According to rSCAN, InGa<sub>3</sub>Al<sub>3</sub>P<sub>7</sub> (space group Cm) (remark: doubtful) has a conduction-band effective mass of 0.37 m_e.
At the PBE+D3 level, K<sub>2</sub>Si<sub>2</sub>O<sub>5</sub> (space group I4<sub>1</sub>/a) (biaxially strained by -2% in the (110) plane) shows a conduction-band effective mass of 0.51 m_e.
According to LDA, In<sub>6</sub>AlP<sub>4</sub>As<sub>3</sub> (space group R3m) (remark: doubtful: the gap is so narrow that the bands may be inverted) has a conduction-band effective mass of 0.03 m_e.
At the AM05 level, InGaO<sub>3</sub> (space group R3c) (biaxially strained by -3% in the (0001) plane) shows a conduction-band effective mass of 0.19 m_e.
At the GLLB-SC level, a two-dimensional crystal of SnGeBi<sub>4</sub>Te<sub>8</sub> shows a conduction-band effective mass of 0.11 m_e.
At the PBE+D3(BJ) level, InGa<sub>3</sub>Se<sub>4</sub> (space group P3m1) shows a conduction-band effective mass of 0.09 m_e.
At the PBEsol level, a sheet of Hf2ZrS3Se3 (+2% uniaxial strain along a shortest lattice vector) (remark: doubtful) shows a conduction-band effective mass of 0.39 m_e.
At the PBEsol level, Ga<sub>2</sub>GeSiO<sub>7</sub> (space group Cm) shows a conduction-band effective mass of 0.32 m_e.
According to PBEsol, Cu<sub>2</sub>Al<sub>2</sub>Se<sub>3</sub>Te (space group C2) (+1.6% [100] uniaxial strain, lateral dimensions fixed) has a conduction-band effective mass of 0.11 m_e.
At the PBE level, LuSc2AlN4 (space group I-4m2) (remark: doubtful: the gap is so narrow that the bands may be inverted) shows a conduction-band effective mass of 0.19 m_e.
According to r²SCAN, HfGe<sub>2</sub>Si<sub>3</sub>N<sub>8</sub> (space group Pm) (biaxially strained by +1.6% in the (100) plane) has a conduction-band effective mass of 0.41 m_e.
At the PBE+D3 level, rock-salt NaI shows a conduction-band effective mass of 0.28 m_e.
According to r²SCAN, BiGaO<sub>3</sub> (space group I4/mcm) (at the lattice parameters of BiAlO<sub>3</sub>) has a conduction-band effective mass of 0.25 m_e.
At the LAK level, TlBiSe<sub>2</sub> (space group R-3m) (P = 1.5 GPa) shows a conduction-band effective mass of 0.17 m_e.
According to SCAN, Rb<sub>2</sub>SnF<sub>6</sub> (space group P-3m1) (at the lattice parameters of Rb<sub>2</sub>GeF<sub>6</sub>) has a conduction-band effective mass of 0.70 m_e.
According to PBEsol, In<sub>2</sub>Al<sub>2</sub>As<sub>3</sub>Sb (space group Pm) has a conduction-band effective mass of 0.04 m_e.
At the PBEsol level, MgPbSSe (space group P3m1) shows a conduction-band effective mass of 0.42 m_e.
According to GLLB-SC, SnSi<sub>4</sub> (space group Cm) (ε<sub>biax</sub> = +1% in the (010) plane, all other strains zero) has a conduction-band effective mass of 0.26 m_e.
At the r²SCAN level, CaCN2 (space group R-3m) (+1% biaxial strain in the (0001) plane, other dimensions held) shows a conduction-band effective mass of 0.60 m_e.
According to PBE+D3(BJ), In3GaSe2S2 (space group P3m1) (-2% biaxial strain in the (0001) plane) has a conduction-band effective mass of 0.13 m_e.
At the PBEsol level, Zn<sub>4</sub>S<sub>2</sub>SeTe (space group Pmm2) (biaxially strained by -3% in the (010) plane) shows a conduction-band effective mass of 0.13 m_e.
According to r²SCAN, calcite CaCO<sub>3</sub> (space group R-3c) (sheared by +2.25% between the [1-100] and [0001] axes) (remark: doubtful) has a conduction-band effective mass of 1.80 m_e.
According to r²SCAN, SrCaHfPbO<sub>6</sub> (space group F-43m) has a conduction-band effective mass of 0.34 m_e.
At the PBEsol level, Ge<sub>3</sub>Si<sub>7</sub> (space group R3m) (biaxially strained by +0.8% in the (010) plane) (remark: doubtful: the gap is so narrow that the bands may be inverted) shows a conduction-band effective mass of 0.27 m_e.
At the PBE level, Zr<sub>2</sub>HfSiO<sub>8</sub> (space group I-4m2) shows a conduction-band effective mass of 1.23 m_e.
At the LDA level, AlB<sub>2</sub>N<sub>3</sub> (space group Cm) shows a conduction-band effective mass of 0.86 m_e.
At the LDA level, Ga<sub>2</sub>BAl<sub>3</sub>N<sub>6</sub> (space group P31m) (ε<sub>biax</sub> = +2% in the (0001) plane, all other strains zero) shows a conduction-band effective mass of 0.28 m_e.
According to r²SCAN, NaCuH<sub>2</sub>S<sub>2</sub> (space group Pccm) has a conduction-band effective mass of 0.42 m_e.
According to PBE, Al<sub>8</sub>P<sub>7</sub>As (space group Cm) (remark: doubtful) has a conduction-band effective mass of 0.22 m_e.
According to MS2, cubic perovskite PbSnO3 (space group Pm-3m) has a conduction-band effective mass of 0.26 m_e.
At the PBEsol level, SnGe<sub>2</sub>SiO<sub>8</sub> (space group Pm) (uniaxial strain ∥ [010]: -4.5%) shows a conduction-band effective mass of 0.29 m_e.
According to PBE, PbSrZr<sub>2</sub>O<sub>6</sub> (space group Amm2) has a conduction-band effective mass of 0.93 m_e.